{"formula": "Au₂Se", "sg": "P4/nmm, no. 129", "xc": "r2SCAN+rVV10", "formation energy [eV per atom]": 0.05}
{"formula": "BiAcOS₂", "sg": "P4/nmm, no. 129", "xc": "vdW-DF3-opt2", "formation energy [eV per atom]": -1.86}
{"formula": "Ba3YInSb4", "sg": "P21/c", "case": "no spin", "xc": "r2SCAN", "formation energy [eV per atom]": -1.10}
{"formula": "V₂ZnCuO₆", "sg": "C2, no. 5", "xc": "r2SCAN+U", "formation energy [eV per atom]": -1.93}
{"formula": "Nb₂Zr₂C₃", "sg": "C2/m, no. 12", "xc": "r2SCAN", "formation energy [eV per atom]": -0.84}
{"formula": "MgAg₂O₂", "sg": "P1̄, no. 2", "xc": "r2SCAN", "formation energy [eV per atom]": -1.22}
{"formula": "Zr₂SiO₆", "sg": "P1̄, no. 2", "xc": "r2SCAN", "formation energy [eV per atom]": -3.44}
{"formula": "VSr₅Sb₄", "sg": "P1, no. 1", "xc": "r2SCAN", "formation energy [eV per atom]": -1.06}
{"formula": "HfGa₅O₃", "sg": "P2₁/c, no. 14", "case": "spin polarization neglected", "xc": "r2SCAN", "formation energy [eV per atom]": -1.59}
{"formula": "KF", "sg": "Amm2", "xc": "r2SCAN", "formation energy [eV per atom]": -2.69, "observed": "KF (Fm-3m): formation enthalpy -134.5 kcal/mol, or -2.916 eV/atom (from solid metal and gaseous halogen)"}
{"formula": "MgSO₃·5H₂O", "sg": "P1̄, no. 2", "xc": "r2SCAN+rVV10", "formation energy [eV per atom]": -1.32}
{"formula": "MgCaBa₂Si₂", "sg": "Pmc2₁, no. 26", "xc": "r2SCAN", "formation energy [eV per atom]": -0.47}
{"formula": "Sc₂FeYO₆", "sg": "P1̄, no. 2", "xc": "r2SCAN+U", "formation energy [eV per atom]": -3.37}
{"formula": "NaHf2O3(BO3)", "sg": "Pc", "xc": "r2SCAN", "formation energy [eV per atom]": -3.14}
{"formula": "In2NbO3", "sg": "P1", "xc": "r2SCAN", "formation energy [eV per atom]": -1.93}
{"formula": "IrYO₄", "sg": "P2₁/c, no. 14", "xc": "r2SCAN", "formation energy [eV per atom]": -2.11}